Calculated properties

compound	space group	case	method	remark	substitutional energy [eV]
HgZn5Se6	P1	Cu substituting for Zn (site 1 of 5), 1 in 20	HSE	doubtful: it includes the strain energy of another functional's geometry	2.08
rhombohedral AlGa4N2P3	R3m, #160	Pb at the Ga position (Pb(Ga)) (site 3 of 4), 1 in 12	r²SCAN	-	1.04
monoclinic CaSr5Zn6	C2/m, #12	Hf at the Sr position (Hf(Sr)) (site 3 of 3), 1 in 15	GGA-PBEsol	doubtful	0.59
γ-Ge3N4	Fd-3m	Na substituting for Ge (6-fold site), 1 in 12	r²SCAN	-	5.27
tetragonal Bi2O2Te (bismuth oxytelluride)	I4/mmm, #139	Se at the O position (Se(O)), 1 in 10	SevenNet-0 (machine-learned potential)	-	3.23
orthorhombic ordered Cd0.5Hg0.5S0.25Te0.75	Pmm2, #25	Se at the Te position (Se(Te)) (site 1 of 3), 1 in 12	PBEsol+D3(BJ)	doubtful: it includes the strain energy of another functional's geometry	-0.26
tetragonal BNb4Si	P4/mcc, #124	vanadium at the Nb position, 1 in 16	HSE	doubtful: the cells may differ in a second way, such as a distortion that only some of them made, so their differences needn't come from the stated change	0.37
monoclinic ordered Sc0.125In0.5Ga0.375N	Cm, #8	Cd at the In position (Cd(In)) (site 2 of 4), 1 in 8	SevenNet-0 (machine-learned potential)	-	1.55
orthorhombic AlIn3N6Sc2	Pmm2, #25	C at the N position (C(N)) (site 4 of 6), 1 in 12	r²SCAN	-	3.71
In7P2Sb5	P1	Ge substituting for Sb (site 5 of 5), 1 in 10	TM	doubtful: it includes the strain energy of another functional's geometry	0.64
cubic AgInLaMg	F-43m, #216	Sn at the In position (Sn(In)), 1 in 8	GGA-PBEsol	-	-0.33
trigonal In2RuY6	P31m, #157	Zr at the Y position (Zr(Y)) (14-fold site), 1 in 18	HSE	doubtful: it includes the strain energy of another functional's geometry	0.00